DFT results

Q: What does DFT (r2SCAN) give for an O atom (bonded to 1 In, 1 Ga and 1 Zn; 3.63 Å from the defect) at an O vacancy holding one H (charge +1; as H on metal; the missing O was bonded to 1 In, 1 Ga and 1 Zn; nearest metals In at 1.7 Å, Ga at 2.1 Å, Zn at 2.2 Å, Zn at 2.8 Å and Ga at 3.0 Å) in amorphous InGaZnO4 (cooled at 3 K/ps) (remark: not checked against measurements; a learned potential made the glass; without the cell's charged background, about 0.2 eV higher per unit of positive charge; with the core hole its sign may differ)?
A: The O 1s XPS binding energy shift (initial-state approximation) referenced to the mean of all O sites in the defect-free film is 0.09 eV and the O 1s binding energy shift without final-state effects, relative to the same atom in the absence of the defect is -0.18 eV.